Calculated properties

InAlN$_2$ [I$\bar{4}$2d], neutral Al vacancy, 32-atom supercell
functional: DFT-PBEsol
calculated width of the largest electronic gap close to E$_F$: 0.209 eV
calculated highest occupied to lowest unoccupied eigenvalue gap: 0.198 eV
measured: Al0.5In0.5N (alloy, wurtzite, P63mc): optical gap 2.56 eV (film, sputtered on sapphire, degenerate n-type 10^20-10^21 cm-3, Burstein-Moss shifted)

Li$_2$ReCl$_6$ [R$\bar{3}$], two-dimensional (2D) nanosheet, 1 ML
functional: DFT (LDA)
EA: 5.69 eV

(110)-oriented TaNbC$_2$ surface [P4/mmm], film 4.4 angstroms in thickness
functional: DFT-PBE
electronic density of states near the Fermi level (within about 0.2 eV): 0.350 states/eV per atom

(110)-oriented Ta$_2$MoCo surface [Fm$\bar{3}$m], film 8.8 angstroms in thickness
functional: DFT-PBE
vacuum work function: 4.27 eV

As$_4$SeS$_5$, two-dimensional (2D) nanosheet
functional: revTPSS
directionally averaged hole effective mass (harmonic mean): 0.526 mₑ

Fe$_3$Co$_2$ [Fmmm]
functional: EAM (force field)
polycrystalline shear modulus in the Voigt-Reuss-Hill approximation: 63.87 GPa
Hill-averaged Young's modulus: 171.5 GPa
VRH Poisson's ratio: 0.342
polycrystalline longitudinal elastic wave velocity v$_l$: 5.672 km/s
transverse elastic wave velocity in the polycrystal: 2.778 km/s
θ$_D$ from the mean sound velocity: 412.1 K

Bi$_3$SbS$_2$Te$_4$ [Cm]
functional: PBE+D4
remark: doubtful: it includes the strain energy of another functional's geometry
formation energy from the elements: -0.27 eV per atom

(110)-oriented beta-Y$_2$Si$_2$O$_7$ surface [C2/m], film 16.3 angstroms in thickness
functional: DFT-PBE
valence band maximum below the vacuum level: 6.31 eV

W$_2$S$_3$Se [Cm]
functional: GLLB-SC
calculated minimum direct energy gap: 1.927 eV

NiCuAl3 [P3m1], (11-20) surface, 6.1 Å film
functional: DFT-PBEsol
electronic density of states near the Fermi level (within about 0.2 eV): 0.359 states/eV per atom

LaFeNi4 [P-6m2], Co substituting for Ni (6-fold site), 4.17% Co
functional: DFT-PBEsol
electronic density of states near the Fermi level (within about 0.4 eV): 1.094 states/eV per atom
spin polarization near the Fermi level: -50.28 %
net spin magnetic moment per cell: 23.65 μB
largest local magnetic moment (spin contribution): 2.535 μB

HfTiSe$_2$Te$_2$ [P3m1], P-on-Te substitution (next to 3 Ti), sublattice concentration 1/8
functional: r2SCAN+rVV10
electronic density of states near the Fermi level (within about 0.4 eV): 0.250 states/eV per atom

Pb$_6$Te$_2$SeS$_3$ [C2/m]
functional: DFT-PBE
remark: doubtful: it includes the strain energy of another functional's geometry
formation energy from the elements: -0.48 eV per atom

Heusler LuCu2In [Fm-3m], (110) surface, 9.1 Å film
functional: PBE+D3(BJ)
electronic density of states near the Fermi level (within about 0.2 eV): 0.500 states/eV per atom

Ga$_2$BiSe$_4$ [P4/nnc]
functional: HSE06@PBE
calculated width of the largest electronic gap close to E$_F$: 2.712 eV
calculated highest occupied to lowest unoccupied eigenvalue gap: 2.712 eV

BiSb$_3$Te$_6$, P-on-Te substitution (site 1 of 6) in a sheet, sublattice concentration 1/12
functional: DFT-PBEsol
remark: doubtful
vacuum work function: 5.11 eV

SnGeS$_2$ [Pmc2$_1$]
functional: rev-vdW-DF2
calculated minimum direct energy gap: 1.202 eV

MgCdTe$_2$ [P3m1], Bi-on-Te substitution (next to 3 Cd and 1 Mg), sublattice concentration 1/18
functional: DFT (LDA)
calculated width of the largest electronic gap close to E$_F$: 0.727 eV
calculated highest occupied to lowest unoccupied eigenvalue gap: 0.000 eV

TaRu [R$\bar{3}$m], Ti-on-Ta substitution, sublattice concentration 1/16
functional: DFT-PBEsol
substitution energy E$_{sub}$: -0.60 eV

TiS$_3$ [P2$_1$/m], Cl-on-S substitution (site 3 of 3), +0.75% equibiaxial strain parallel to (001), Cl doping level 8.33%
functional: PBE+D3(BJ)
calculated highest occupied to lowest unoccupied eigenvalue gap: 0.000 eV

BiSbSeS$_2$, two-dimensional (2D) nanosheet
functional: DFT-HSE06
remark: doubtful
EA: 4.98 eV

diamond cubic Si [Fd-3m], neutral F interstitial, 32-atom cell
functional: GFN1-xTB (tight binding)
remark: doubtful
calculated width of the largest electronic gap close to E$_F$: 0.456 eV
calculated highest occupied to lowest unoccupied eigenvalue gap: 0.000 eV
measured: undoped Si (cubic, Fd-3m): band gap 1.12 eV (298 K)

CoNiCu2Al6 [P3m1], Cd substituting for Cu (next to 8 Al and 3 Co), 1 in 6
functional: DFT (LDA)
electronic density of states near the Fermi level (within about 0.4 eV): 0.220 states/eV per atom

InAl2Sb3 [P3m1], (11-20) surface, 9.0 Å film
functional: DFT-r2SCAN
valence band maximum below the vacuum level: 5.01 eV